Calculated properties

crystal & space group & theory & result \\
\hline
Rh$_{3}$Ga & Imm2 & r²SCAN & unscreened plasma energy of free electrons 4.75 eV; least unscreened plasma energy over polarisations 3.83 eV; lowest plasmon 21.02 eV; plasmonic quality −ε1/ε2 at 633 nm 0.31; sunlight absorbed by an opaque piece 30 %; daylight through a 10 nm film 14 % \\
Cu$_{4}$Au$_{3}$Ga$_{2}$ & C2/m & r²SCAN & energy of formation -0.1 eV/atom \\
TaNS & R-3m & r2SCAN+rVV10 & mean Bader basin volume (Ta) 10.2 Å³; mean Bader basin volume (N) 11.0 Å³; mean Bader basin volume (S) 25.2 Å³ \\
La$_{3}$Rh$_{7}$Sb$_{4}$ & C2/m & r²SCAN & states at the Fermi level per eV per atom of its element (La 5d) 0.38; states at the Fermi level per eV per atom of its element (La 4f) 0.065; states at the Fermi level per eV per atom of its element (Rh 4d) 0.54; states at the Fermi level per eV per atom of its element (Sb 5s) 0.024; states at the Fermi level per eV per atom of its element (Sb 5p) 0.37 \\